DFT results

formula & symmetry & case & theory & remark & result \\
\hline
Ba$_{2}$MnVO$_{6}$ & Pmm2, No. 25 & (001) in-plane biaxial strain of +3%, no out-of-plane cell relaxation & CHGNet 0.3.0 (machine-learned potential) & - & E$_{strain}$ 15.82 meV per atom; direction-averaged in-plane stress σ$_{ip}$ (positive for tension) 5.740 GPa \\
pre-perovskite lead titanate & - & +1.5% (001) biaxial strain & PET-MAD-S 1.6 (machine-learned potential) & - & E$_{strain}$ 1.833 meV per atom; direction-averaged in-plane stress σ$_{ip}$ (positive for tension) 1.292 GPa \\
SnSi$_{3}$O$_{8}$ & C2/m, No. 12 & under uniaxial strain of -3% in the [010] direction, other dimensions fixed & GGA-PBEsol & doubtful & E$_{strain}$ 16.82 meV per atom \\
PtAg & P-6m2 & +1.5% uniaxial strain along [0001] & EAM (force field) & - & E$_{strain}$ 2.230 meV per atom; uniaxial tensile stress (negative in compression) 3.012 GPa \\
I$_{2}$O$_{5}$ (iodine pentoxide) & P2$_{1}$/c, No. 14 & -1.5% (010) biaxial strain & MACE-MPA-0 (machine-learned potential) & - & E$_{strain}$ 1.179 meV per atom; direction-averaged in-plane stress σ$_{ip}$ (positive for tension) -0.770 GPa \\
Ga3AlAs4 & Cm & -4.5% biaxial strain in the (010) plane & MACE-MPA-0 (machine-learned potential) & - & E$_{strain}$ 40.68 meV per atom; direction-averaged in-plane stress σ$_{ip}$ (positive for tension) -5.969 GPa \\
SnSiSe$_{4}$ & C2, No. 5 & -4.5% (010) biaxial strain & GGA-PBEsol & - & E$_{strain}$ 8.263 meV per atom; direction-averaged in-plane stress σ$_{ip}$ (positive for tension) -0.932 GPa \\
zinc-blende aluminum antimonide & - & (001) in-plane biaxial strain of +1.6%, no out-of-plane cell relaxation & PBEsol+D3(BJ)-ATM & - & E$_{strain}$ 5.623 meV per atom; direction-averaged in-plane stress σ$_{ip}$ (positive for tension) 1.921 GPa \\